Simulation summary

Compound & Space group & System & Method & Result \\
\hline
CaMgGe & #129 & substitutional P impurity at the Ge site (PGe), 1 in 8 & DFT-r2SCAN & a 4.380 Å; unit-cell edge length c 7.293 Å; mean distance between the dopant and its 9 nearest neighbours 3.007 Å; change in average atomic volume -1.158 % \\
rock-salt AlN & - & substitutional Mn impurity at the Al site (MnAl), 1 in 16 & DFT-r2SCAN & a 4.053 Å; mean distance between the dopant and its 6 nearest neighbours 2.071 Å; change in average atomic volume 1.128 % \\
Sr$_{2}$Cu$_{3}$O$_{5}$ & #71 & - & DFT-r2SCAN & a 3.427 Å; b-axis length 3.918 Å; unit-cell edge length c 18.51 Å; ρ$_{calc}$ 5.958 g/cm³; mean nearest-neighbor separation 2.079 Å; mean bond length at the O site for 2-fold coordination 1.963 Å \\
L21 ScPt$_{2}$In & - & - & DFT-r2SCAN & a 6.547 Å; ρ$_{calc}$ 13.02 g/cm³; mean nearest-neighbor separation 2.835 Å; minimum atomic pair distance r$_{min}$ 2.835 Å \\
Pd3Bi & Pmma & Mg substituting for Bi (site 2 of 2), 1 in 8 & DFT-r2SCAN & a 9.449 Å; b-axis length 5.800 Å; unit-cell edge length c 4.963 Å; mean distance between the dopant and its 12 nearest neighbours 2.833 Å; change in average atomic volume -1.537 % \\
Mg2RuH4 & Cmcm & Li substituting for Mg, 1 in 16 & DFT-r2SCAN & a 6.989 Å; b-axis length 8.380 Å; unit-cell edge length c 4.753 Å; mean distance between the dopant and its 8 nearest neighbours 2.268 Å; change in average atomic volume -0.311 % \\
Bi$_{2}$Si$_{3}$O$_{9}$ & #176 & substitutional Ru impurity at the Bi site (RuBi), 1 in 4 & DFT-r2SCAN & a 6.680 Å; unit-cell edge length c 9.563 Å; mean distance between the dopant and its 3 nearest neighbours 1.951 Å; change in average atomic volume -4.209 % \\
InGa$_{6}$As$_{6}$Sb & #8 & - & DFT-r2SCAN & a 7.102 Å; b-axis length 4.100 Å; unit-cell edge length c 23.61 Å \\